{"formula": "L12 VPd3", "case": "Mn on the vanadium site (Mn_V), site fraction 1/8", "xc": "DFT-PBEsol", "density of states within about 0.4 eV of the Fermi level [states/eV per atom]": 0.914, "spin polarisation near the Fermi level [%]": 64.76, "net spin moment of the cell [μB]": 11.38, "largest spin moment on one atom [μB]": 3.949}
{"formula": "Co1 Ir2 V1", "sg": "P4/mmm, No. 123", "case": "Ti on the vanadium site (Ti_V), site fraction 1/8", "xc": "hybrid DFT (HSE06)", "density of states within about 0.4 eV of the Fermi level [states/eV per atom]": 0.345}